Relaxed structures from a DFT study of F on O's site next to interstitial H in ZrSiO4 (I41/amd)

They can include metastable forms, forms that only their symmetry keeps from distorting, and reference structures, such as a clean host or a free molecule. Many lattices were held, and may come from another functional. Learned potentials proposed many of the starting structures, and made any amorphous part.

A supercell with the defect (1 F, 1 H, 119 O, 30 Si and 30 Zr atoms, charge -1, net moment 1 μB), relaxed in HSE06:
181
Lattice="-9.9342 3.3114 -8.982 3.3114 9.9342 8.982 9.9342 -3.3114 -8.982" pbc="T T T"
O 0.004 0.444 -16.798
Si 0.002 1.656 -15.715
O -1.221 1.657 -14.643
O 1.215 1.651 -14.636
Zr -3.317 1.647 -14.232
O 3.297 -0.443 -13.81
O -0.01 3.745 -13.148
Zr -0.021 1.655 -12.726
O -4.542 1.652 -12.31
O -2.113 1.652 -12.311
O 2.026 1.657 -12.28
O 2.057 4.972 -11.652
Zr 6.63 -1.639 -11.247
Si -3.326 1.651 -11.231
Si 3.256 1.662 -11.218
Zr -0.014 4.962 -11.233
O -0.029 0.436 -10.805
O -6.622 2.871 -10.811
O -0.022 2.873 -10.805
O -3.32 2.869 -10.156
O 3.278 0.452 -10.129
O 3.286 2.886 -10.144
O 3.278 7.088 -10.121
Si -0.012 1.655 -9.731
Si 6.631 1.668 -9.721
Zr -3.314 4.972 -9.728
Zr 3.278 4.987 -9.712
O 5.402 -1.663 -9.309
O 7.847 -1.642 -9.32
O -5.406 4.972 -9.305
O -1.225 4.961 -9.318
O 1.199 4.976 -9.309
O 5.394 4.988 -9.28
O -1.227 1.654 -8.653
O 1.206 1.657 -8.652
O 1.225 8.294 -8.662
O 5.407 1.673 -8.643
Si 6.629 -1.643 -8.246
Zr -3.315 1.654 -8.235
Zr 3.311 1.666 -8.23
Si -6.621 4.973 -8.224
Si -0.017 4.972 -8.23
Zr 3.31 8.289 -8.227
O 3.313 -0.416 -7.801
O -3.328 3.747 -7.831
O 3.303 3.756 -7.806
O -3.277 6.187 -7.821
O 3.297 6.191 -7.8
O 6.616 -0.43 -7.161
O 0.005 3.747 -7.163
O -6.628 3.751 -7.154
O -0.022 6.197 -7.166
O 6.624 3.756 -7.145
O -6.622 6.189 -7.144
O 6.622 6.192 -7.136
Zr -0.008 8.298 -6.772
Zr 0.002 1.66 -6.74
Zr 6.628 1.657 -6.737
Si -3.306 4.963 -6.745
Si 3.302 4.97 -6.726
O -2.07 8.607 -6.505
O -2.091 1.628 -6.334
O -4.522 1.65 -6.318
O 2.098 1.651 -6.317
O 4.533 1.66 -6.312
O 8.726 1.65 -6.319
O -4.443 8.207 -6.31
O 2.099 8.299 -6.326
O 4.53 8.276 -6.31
O -2.071 4.919 -5.703
O -4.538 4.971 -5.684
O 4.527 4.968 -5.657
O 8.717 4.955 -5.665
O 2.089 4.962 -5.649
Si -3.146 8.224 -5.278
Si -3.298 1.623 -5.242
Si 3.314 1.643 -5.236
Si 9.946 1.649 -5.246
Zr -6.62 4.974 -5.214
Zr -0.025 4.966 -5.223
Zr 6.625 4.968 -5.233
Si 3.305 8.279 -5.239
H -2.254 7.141 -4.856
O 0.009 0.428 -4.818
O 6.618 0.433 -4.823
O 0.018 2.856 -4.832
O 6.623 2.868 -4.82
O -6.652 7.077 -4.795
O 0.039 7.071 -4.847
O 6.627 7.062 -4.812
O -0.025 9.498 -4.813
O 3.313 0.418 -4.166
O 3.316 2.859 -4.156
O 9.932 2.866 -4.17
O 3.305 7.062 -4.16
O 3.297 9.493 -4.158
O -3.263 2.798 -4.144
O -3.261 9.413 -4.136
F -4.083 7.112 -3.967
Zr 9.942 4.956 -3.751
Si 6.618 1.65 -3.745
Si 0.01 1.651 -3.744
Zr -3.357 4.944 -3.732
Zr 3.313 4.963 -3.741
Si -6.635 8.299 -3.719
Si -0.028 8.268 -3.747
Si 6.62 8.283 -3.74
O -5.505 4.939 -3.332
O -1.159 4.945 -3.338
O 1.258 4.964 -3.303
O 5.413 4.967 -3.331
O 7.846 4.96 -3.328
O -1.199 1.644 -2.66
O 5.402 1.648 -2.666
O 1.229 1.658 -2.667
O 7.834 1.653 -2.669
O -1.247 8.229 -2.663
O 1.191 8.278 -2.664
O 5.398 8.289 -2.668
O 7.835 8.286 -2.663
O -5.488 8.414 -2.563
Si 6.628 4.965 -2.251
Zr 3.314 1.652 -2.242
Si 0.023 4.959 -2.247
Zr -3.367 8.291 -2.193
Zr 3.295 8.279 -2.248
O -3.313 3.745 -1.788
O 3.332 3.749 -1.819
O 9.961 3.747 -1.848
O -3.295 6.221 -1.782
O 3.327 6.185 -1.819
O 9.961 6.187 -1.849
O -3.319 10.376 -1.816
O 0.023 3.748 -1.156
O 6.62 3.745 -1.182
O 0.014 6.174 -1.159
O 6.623 6.19 -1.186
O -0.018 10.366 -1.174
Si 9.958 4.969 -0.778
Zr -0.014 8.266 -0.754
Zr 6.614 8.292 -0.753
Zr 0.003 1.661 -0.75
Si 3.324 4.968 -0.74
Si -3.315 11.599 -0.743
O 2.099 1.661 -0.325
O -2.105 8.304 -0.314
O 2.082 8.268 -0.326
O 4.51 8.298 -0.346
O -2.089 4.971 0.345
O 2.11 4.965 0.338
O 4.538 4.971 0.344
O 8.731 4.952 0.268
O -4.531 11.593 0.335
O -2.099 11.592 0.333
Zr 6.644 4.997 0.735
Si 3.307 8.275 0.745
Zr 0.017 4.964 0.751
Si -3.315 8.29 0.769
O 6.544 7.11 1.111
O 0.003 2.873 1.173
O -0.007 7.058 1.162
O -0.003 9.49 1.164
O 3.328 7.057 1.825
O 9.98 7.08 1.817
O 3.312 9.49 1.826
Si -0.001 8.273 2.24
Si 6.612 8.281 2.233
Zr 3.363 4.959 2.267
Zr -3.309 11.601 2.256
O 1.234 4.968 2.664
O 1.222 8.261 3.312
O 5.41 8.259 3.332
O 7.835 8.257 3.306
Zr 3.314 8.276 3.74
O 3.335 6.186 4.161
O 0 10.324 4.797
Zr 6.624 8.239 5.229
O 2.108 8.273 5.649
O 4.538 8.263 5.668
Si 3.315 8.283 6.741
O 3.325 9.508 7.808
